DFT results

DFT-LDA predicts that wurtzite GaN co-doped with Mg (8.33% of cation sites) and Hf (8.33% of cation sites) ((0001) film, ε_xx = ε_yy = -2%, single SQS cell (Ga40Mg4Hf4N48), single ferroelectric domain) (remark: the same calculation in r2SCAN+rVV10 missed its lab check) has a d33,eff of a clamped film along the film normal of 2.54 pm/V.
transition-state theory on r2SCAN+rVV10 gives the reaction MoCl5 → MoCl4* + Cl* at a full inhibitor layer of pentanenitrile (bound by BuCN → C5H8N* + ½ H2; 2.6 per nm²), less one molecule per cell, on clean (110) surface of molybdenum (10 Pa gas pressure, 1.54 nm² cell) (remark: not checked against measurements; with estimated vibrations) an Arrhenius activation energy of the reaction from the adsorbed state at 400 °C of 0.22 eV, a log10 A (s⁻¹), reaction from the adsorbed state, 400 °C of 13.2, a log10 of the surface reaction rate constant relative to the adsorbed state, k in s⁻¹, T = 400 °C of 11.6, a decadic logarithm of the reverse reaction rate constant, k in s⁻¹, at 400 °C of 11.1 and a log10(r_fwd / s⁻¹) per site at 400 °C, reverse reaction neglected of 4.1.
hybrid DFT (HSE06) gives the C_O substitution in the W(110)/amorphous HfO2/W(110) sandwich containing 6.2 extra O per nm² (at interface 1, 1.0 Å away from the last atomic plane of the electrode, bonded to 1×Hf and 2×W, 8.8×10¹³ cm⁻²) (remark: one site in one model) a ΔN_Bader of the electrode due to the defect (positive for electrons gained) of -0.46 and a Bader partial charge of C of -1.63 e.
PBEsol + Landauer transport gives fcc Cu asymmetric Σ75 grain boundary (3 -4 0)/(2 -11 10) (52.2°) with interstitial N (site no. 2 of 90 in order of increasing energy from a machine-learning potential, 1.04 solutes per nm²) (remark: the same calculation in r2SCAN missed its lab check on pure metals' clean boundaries; may depend on the cell's size) an excess specific resistance relative to the clean boundary of 0.106 fΩ m², a Sharvin-corrected specific resistance of 0.301 fΩ m², an average probability of electron reflection of 26.0 % and a specific Landauer conductance (per unit area) of 0.8649 ×10¹⁵ S/m².
ωB97M-V//r2SCAN+rVV10 predicts that aniline adsorbed on α-cristobalite SiO2(101) with 4.9 single silanols per nm² (molecular adsorbate, areal density 0.61 nm⁻²) (remark: the same calculation in r2SCAN+rVV10 missed its lab check) has an adsorption energy E_ads (negative = exothermic) of -0.86 eV.
LAK on r2SCAN geometries gives a Zn atom (bonded to 4 O; 2.55 Å from the defect) at an O vacancy holding one H (charge -1; as H on metal; the missing O was bonded to 1 In, 1 Ga and 1 Zn; nearest metals In at 1.6 Å, Ga at 1.7 Å, Zn at 2.5 Å, Zn at 2.7 Å and Ga at 3.7 Å) in glassy InGaZnO4 (remark: such values missed their lab check; a learned potential made the glass; metals trap two of the electrons, and in HSE06 such forms are almost never as stable as charge +1) a ⁶⁷Zn quadrupolar coupling constant C_Q of 35.1 MHz.
DD-PBE0 gives the F_O defect in a-In-Ga-Zn-O with a cation ratio of In:Ga:Zn = 1:3:2 (at an O site with original bond lengths of 1.86 and 1.89 Å (Ga–O) and 2.19 Å (In–O), E_F at the CBM, relative to ½F2 and ½O2) (remark: a learned potential made the glass; not checked against measurements; one site in one model; includes a lasting rearrangement of the glass) an energy required to form the defect in charge state -1 of -0.22 eV.
DFT (r2SCAN) gives a Ga atom (bonded to 5 O; 3.68 Å from the defect) at interstitial H (charge -1; as a hydroxyl; nearest metals Ga at 2.5 Å, In at 2.6 Å, Ga at 2.8 Å, In at 3.2 Å and In at 3.3 Å) in amorphous indium gallium oxide with an atomic In:Ga ratio of 1:1 (remark: not checked against measurements; a learned potential made the glass; metals trap two of the electrons, and in HSE06 such forms are almost never as stable as charge +1; without the cell's charged background, about 0.2 eV higher per unit of positive charge; with the core hole its sign may differ) an initial-state Ga 1s core-level shift (CLS) from the mean Ga binding energy in the defect-free film of 0.32 eV and a defect-induced initial-state shift in the Ga 1s binding energy of the same atom of -0.08 eV.